Calculated properties

At the r2SCAN+rVV10 level, GaEt3 adsorbed on bare Ti(0001) (0.84 intact molecules per nm²) (remark: the slab's magnetism is unchecked; the slab's magnetism is probably much exaggerated; at best metastable, as a reacted form is lower in r2SCAN+rVV10) shows a ΔWF on adsorption of -0.60 eV and an adsorbate magnetic moment, Hirshfeld spin analysis, magnitude of 0.45 Bohr magnetons.